DFT results

Q: What does r2SCAN (on a learned potential's structures, which DFT didn't relax again where its forces were small, with any size correction from that potential's own relaxations) give for CaRh2O4 (P21/m) (ion: Ca, by: vacancy, directions: 1)?
A: The Ca migration energy E_m (vacancy mechanism) is 0.53 eV.